Relaxed structures from a DFT study of these cases:
- a layer of atomic F on the stepped Ir(211) surface; 9.6 F atoms/nm²
- subsurface interstitial F under the stepped Ir(211) surface
- inward diffusion of F at the stepped Ir(211) surface
- outward diffusion of F at the stepped Ir(211) surface
- the transition state for diffusion of F into the stepped Ir(211) surface

They can include metastable forms, forms that only their symmetry keeps from distorting, and reference structures, such as a clean host or a free molecule. Many lattices were held, and may come from another functional. Learned potentials proposed many of the starting structures, and made any amorphous part.

A slab (7 F and 56 Ir atoms), relaxed in rev-vdW-DF2 with the first 16 atoms held:
63
Lattice="8.6346 0 0 -1.7269 8.4602 0 0 0 23.7" pbc="T T F"
Ir 4.317 1.762 5.5
Ir 6.044 3.878 5.5
Ir -0.864 5.993 5.5
Ir 0.864 8.108 5.5
Ir 6.908 1.41 6.288
Ir 0 3.525 6.288
Ir 1.727 5.64 6.288
Ir 3.454 7.755 6.288
Ir 0.864 1.058 7.076
Ir 2.59 3.173 7.076
Ir 4.317 5.288 7.076
Ir 6.044 7.403 7.076
Ir 3.454 0.705 7.865
Ir 5.181 2.82 7.865
Ir 6.908 4.935 7.865
Ir 0 7.05 7.865
Ir 6.069 0.338 8.629
Ir 7.792 2.453 8.627
Ir 0.883 4.569 8.626
Ir 2.606 6.677 8.623
Ir 1.735 2.106 9.431
Ir 3.453 4.221 9.421
Ir 5.192 6.33 9.421
Ir -1.712 8.447 9.443
Ir 4.322 1.757 10.199
Ir 6.043 3.871 10.215
Ir -0.852 5.995 10.2
Ir 0.87 8.101 10.209
Ir 6.921 1.405 10.98
Ir 0.002 3.52 10.975
Ir 1.739 5.645 10.987
Ir 3.457 7.758 10.956
Ir 0.863 1.048 11.827
Ir 2.591 3.159 11.772
Ir 4.32 5.31 11.762
Ir 6.05 7.413 11.811
Ir 6.899 4.929 12.539
Ir -0.026 7.061 12.547
Ir 3.447 0.678 12.577
Ir 5.18 2.838 12.577
Ir 6.084 0.34 13.333
Ir 7.819 2.465 13.349
Ir 0.883 4.55 13.343
Ir 2.59 6.689 13.414
Ir 1.829 2.079 14.11
Ir 3.47 4.241 14.103
Ir 5.184 6.384 14.153
Ir 4.366 1.748 14.842
Ir -0.886 6.003 14.799
Ir 5.999 3.899 14.886
Ir 0.825 8.097 14.852
Ir 6.959 1.405 15.509
Ir 1.643 5.602 15.615
Ir -0.152 3.643 15.663
Ir 3.617 7.837 15.694
Ir 6.26 7.654 16.048
F 1.483 2.352 16.175
F -0.445 8.23 16.63
F 5.543 4.314 16.752
F 3.171 6.105 16.888
F 7.653 2.446 17.221
F 4.678 0.223 17.346
F 0.716 4.796 17.297

A slab (7 F and 56 Ir atoms), relaxed in rev-vdW-DF2 with the first 16 atoms held:
63
Lattice="8.6346 0 0 -1.7269 8.4602 0 0 0 23.7" pbc="T T F"
Ir 4.317 1.762 5.5
Ir 6.044 3.878 5.5
Ir -0.864 5.993 5.5
Ir 0.864 8.108 5.5
Ir 6.908 1.41 6.288
Ir 0 3.525 6.288
Ir 1.727 5.64 6.288
Ir 3.454 7.755 6.288
Ir 0.864 1.058 7.076
Ir 2.59 3.173 7.076
Ir 4.317 5.288 7.076
Ir 6.044 7.403 7.076
Ir 3.454 0.705 7.865
Ir 5.181 2.82 7.865
Ir 6.908 4.935 7.865
Ir 0 7.05 7.865
Ir 6.063 0.345 8.631
Ir 7.785 2.457 8.64
Ir 0.874 4.566 8.631
Ir 2.607 6.684 8.625
Ir 1.751 2.125 9.386
Ir 3.459 4.23 9.43
Ir 5.182 6.341 9.43
Ir 6.903 8.434 9.386
Ir 4.321 1.761 10.212
Ir 6.041 3.88 10.22
Ir -0.861 5.989 10.212
Ir 0.904 8.075 10.202
Ir 6.916 1.421 11.013
Ir -0.009 3.515 11.013
Ir 1.713 5.635 10.989
Ir 3.456 7.77 10.989
Ir 0.93 1.004 11.575
Ir 2.573 3.156 11.762
Ir 4.294 5.307 11.781
Ir 6.057 7.423 11.762
Ir 3.424 0.711 12.617
Ir 5.133 2.844 12.574
Ir 6.874 4.977 12.574
Ir -0.011 7.078 12.616
Ir 6.135 0.322 13.392
Ir 7.557 2.643 13.441
Ir 0.912 4.5 13.392
Ir 2.588 6.7 13.454
F 0.516 1.343 13.617
Ir 3.486 4.292 14.108
Ir 5.128 6.301 14.107
Ir 2.121 2.28 14.564
Ir 6.825 8.042 14.562
Ir 4.473 1.682 14.929
Ir -0.753 5.858 14.928
Ir 5.959 3.947 14.999
Ir 0.866 8.107 14.994
Ir 6.98 1.39 15.66
Ir 0.034 3.459 15.661
Ir 1.717 5.558 15.682
Ir 3.534 7.782 15.683
F 5.501 4.322 16.851
F 0.558 8.357 16.914
F 3.266 6.147 16.964
F 8.128 2.176 17.248
F 6.085 0.266 17.336
F 0.956 4.561 17.336

A slab (7 F and 56 Ir atoms), relaxed in rev-vdW-DF2 with the first 16 atoms held:
63
Lattice="8.6346 0 0 -1.7269 8.4602 0 0 0 23.7" pbc="T T F"
Ir 4.317 1.762 5.5
Ir 6.044 3.878 5.5
Ir -0.864 5.993 5.5
Ir 0.864 8.108 5.5
Ir 6.908 1.41 6.288
Ir 0 3.525 6.288
Ir 1.727 5.64 6.288
Ir 3.454 7.755 6.288
Ir 0.864 1.058 7.076
Ir 2.59 3.173 7.076
Ir 4.317 5.288 7.076
Ir 6.044 7.403 7.076
Ir 3.454 0.705 7.865
Ir 5.181 2.82 7.865
Ir 6.908 4.935 7.865
Ir 0 7.05 7.865
Ir 6.092 0.361 8.587
Ir 7.812 2.434 8.634
Ir 0.865 4.534 8.587
Ir 2.595 6.694 8.65
Ir 1.752 2.094 9.448
Ir -1.702 8.44 9.448
Ir 3.467 4.238 9.451
Ir 5.176 6.331 9.45
Ir 4.306 1.806 10.201
Ir 6.097 3.835 10.198
Ir -0.908 5.995 10.201
Ir 0.893 8.083 10.26
Ir 1.528 5.52 10.85
Ir 3.53 7.974 10.85
Ir 6.958 1.429 11.004
Ir -0.008 3.471 11.004
Ir 0.889 1.035 11.808
Ir 2.602 3.194 11.797
Ir 4.562 5.089 11.79
Ir 6.025 7.388 11.798
F 2.979 6.38 12.048
Ir 3.472 0.658 12.648
Ir 5.217 2.751 12.63
Ir 6.983 4.913 12.629
Ir 0.05 7.041 12.648
Ir 6.071 0.305 13.437
Ir 0.918 4.565 13.437
Ir 7.805 2.442 13.457
Ir 2.537 6.745 13.99
Ir 1.773 2.113 14.163
Ir 3.498 4.217 14.192
Ir 5.203 6.306 14.191
Ir -1.716 8.417 14.163
Ir 4.343 1.751 14.902
Ir 6.045 3.879 14.947
Ir -0.849 5.97 14.902
Ir 0.735 8.212 15.075
Ir 6.938 1.382 15.707
Ir 0.034 3.504 15.708
Ir 1.603 5.457 15.905
Ir 3.607 7.917 15.905
F 5.627 4.22 16.84
F 2.144 0.025 16.976
F -0.121 1.862 16.979
F 2.942 6.414 17.183
F 6.067 0.644 17.495
F 0.589 4.501 17.495

A slab (7 F and 56 Ir atoms), relaxed in rev-vdW-DF2 with the first 16 atoms held:
63
Lattice="8.6346 0 0 -1.7269 8.4602 0 0 0 23.7" pbc="T T F"
Ir 4.317 1.762 5.5
Ir 6.044 3.878 5.5
Ir -0.864 5.993 5.5
Ir 0.864 8.108 5.5
Ir 6.908 1.41 6.288
Ir 0 3.525 6.288
Ir 1.727 5.64 6.288
Ir 3.454 7.755 6.288
Ir 0.864 1.058 7.076
Ir 2.59 3.173 7.076
Ir 4.317 5.288 7.076
Ir 6.044 7.403 7.076
Ir 3.454 0.705 7.865
Ir 5.181 2.82 7.865
Ir 6.908 4.935 7.865
Ir 0 7.05 7.865
Ir 6.093 0.363 8.586
Ir 7.811 2.435 8.636
Ir 0.866 4.535 8.588
Ir 2.594 6.695 8.651
Ir 1.751 2.097 9.447
Ir 3.468 4.237 9.448
Ir 5.174 6.33 9.449
Ir -1.706 8.443 9.448
Ir 4.309 1.811 10.218
Ir 6.101 3.846 10.178
Ir -0.907 5.995 10.203
Ir 0.89 8.08 10.258
Ir 3.537 7.976 10.849
Ir 1.53 5.522 10.856
Ir 6.953 1.442 11.009
Ir -0.005 3.475 11
Ir 0.884 1.037 11.799
Ir 2.598 3.204 11.797
Ir 4.568 5.073 11.796
Ir 6.024 7.377 11.79
F 2.992 6.383 12.042
Ir 3.484 0.677 12.596
Ir 6.982 4.905 12.643
Ir 5.2 2.742 12.695
Ir 0.055 7.054 12.658
Ir 6.074 0.302 13.444
Ir 0.919 4.58 13.433
Ir 7.803 2.447 13.459
Ir 2.561 6.736 14.003
Ir 1.753 2.107 14.138
Ir 3.495 4.206 14.206
Ir 5.208 6.301 14.198
Ir -1.719 8.419 14.152
Ir 4.312 1.726 14.928
Ir -0.848 5.98 14.911
Ir 6.058 3.87 14.969
Ir 0.702 8.17 15.032
Ir 6.983 1.372 15.708
Ir 0.047 3.514 15.709
Ir 1.578 5.511 15.925
Ir 3.809 7.791 15.893
F 3.222 0.934 16.643
F 5.644 4.219 16.859
F -0.044 1.852 16.97
F 3.001 6.371 17.188
F 6.182 0.534 17.494
F 0.562 4.52 17.503

A slab (7 F and 56 Ir atoms), relaxed in rev-vdW-DF2 with the first 16 atoms held:
63
Lattice="8.6346 0 0 -1.7269 8.4602 0 0 0 23.7" pbc="T T F"
Ir 4.317 1.762 5.5
Ir 6.044 3.878 5.5
Ir -0.864 5.993 5.5
Ir 0.864 8.108 5.5
Ir 6.908 1.41 6.288
Ir 0 3.525 6.288
Ir 1.727 5.64 6.288
Ir 3.454 7.755 6.288
Ir 0.864 1.058 7.076
Ir 2.59 3.173 7.076
Ir 4.317 5.288 7.076
Ir 6.044 7.403 7.076
Ir 3.454 0.705 7.865
Ir 5.181 2.82 7.865
Ir 6.908 4.935 7.865
Ir 0 7.05 7.865
Ir 6.044 0.306 8.593
Ir 7.774 2.455 8.639
Ir 0.907 4.59 8.587
Ir 2.627 6.668 8.634
Ir 1.724 2.098 9.445
Ir 3.475 4.21 9.446
Ir 5.204 6.328 9.446
Ir 0.011 0.005 9.451
Ir 4.277 1.764 10.201
Ir -0.874 6.028 10.205
Ir 0.904 8.072 10.208
Ir 6.072 3.852 10.257
Ir 0.067 3.716 10.835
Ir 6.722 1.296 10.856
Ir 1.768 5.653 10.995
Ir 3.444 7.701 10.998
Ir 1.088 0.875 11.791
Ir 2.566 3.158 11.799
Ir 4.343 5.265 11.799
Ir 6.055 7.427 11.804
F 8.136 2.169 12.121
Ir 3.522 0.711 12.631
Ir 5.234 2.815 12.646
Ir 0.028 6.989 12.632
Ir 6.922 4.89 12.651
Ir 0.899 4.544 13.43
Ir 2.651 6.71 13.386
Ir 6.086 0.34 13.461
Ir 7.73 2.569 14.068
Ir 1.73 2.107 14.224
Ir 3.463 4.19 14.164
Ir 5.224 6.352 14.173
Ir -1.686 8.449 14.192
Ir 4.339 1.756 14.909
Ir -0.825 5.969 14.913
Ir 0.868 8.119 14.937
Ir 5.89 4.001 15.097
Ir 1.756 5.658 15.603
Ir 3.442 7.693 15.729
Ir 6.823 1.161 15.886
Ir 0.335 3.679 15.997
F 2.206 0.005 16.832
F 5.592 4.285 16.99
F 8.194 1.953 17.123
F 2.82 6.326 17.235
F 5.891 0.171 17.486
F 0.464 4.209 17.841

A slab (7 F and 56 Ir atoms), relaxed in rev-vdW-DF2 with the first 16 atoms held:
63
Lattice="8.6346 0 0 -1.7269 8.4602 0 0 0 23.7" pbc="T T F"
Ir 4.317 1.762 5.5
Ir 6.044 3.878 5.5
Ir -0.864 5.993 5.5
Ir 0.864 8.108 5.5
Ir 6.908 1.41 6.288
Ir 0 3.525 6.288
Ir 1.727 5.64 6.288
Ir 3.454 7.755 6.288
Ir 0.864 1.058 7.076
Ir 2.59 3.173 7.076
Ir 4.317 5.288 7.076
Ir 6.044 7.403 7.076
Ir 3.454 0.705 7.865
Ir 5.181 2.82 7.865
Ir 6.908 4.935 7.865
Ir 0 7.05 7.865
Ir 6.065 0.332 8.631
Ir 7.786 2.451 8.622
Ir 0.885 4.562 8.613
Ir 2.602 6.689 8.633
Ir 1.735 2.095 9.423
Ir 3.469 4.219 9.423
Ir 5.194 6.337 9.433
Ir -1.71 8.448 9.424
Ir 4.328 1.757 10.207
Ir 6.063 3.859 10.24
Ir -0.861 5.979 10.193
Ir 0.869 8.1 10.225
Ir 6.908 1.374 10.934
Ir 0.021 3.528 10.941
Ir 1.726 5.627 10.951
Ir 3.457 7.746 10.974
Ir 0.881 1.062 11.805
Ir 2.578 3.15 11.768
Ir 4.311 5.293 11.761
Ir 6.058 7.437 11.79
Ir 6.886 4.974 12.547
Ir 3.463 0.702 12.582
Ir 5.13 2.852 12.559
Ir 0.008 7.061 12.57
F 7.411 2.379 13.174
Ir 0.929 4.591 13.301
Ir 6.064 0.274 13.417
Ir 2.602 6.725 13.366
Ir 3.458 4.214 14.097
Ir 5.191 6.332 14.135
Ir 1.797 2.107 14.184
Ir -1.703 8.4 14.185
Ir -0.816 5.888 14.829
Ir 4.44 1.752 14.862
Ir 0.828 8.063 14.905
Ir -0.508 3.139 14.969
Ir 5.777 4.087 15.17
Ir 1.721 5.528 15.617
Ir 3.412 7.708 15.66
Ir 7.022 1.082 15.846
Ir 1.32 3.28 16.457
F 2.257 0.041 16.797
F 5.746 4.055 17.097
F 2.962 6.263 17.153
F 8.342 1.324 17.271
F 5.786 0.261 17.382
F 1.739 3.086 18.277
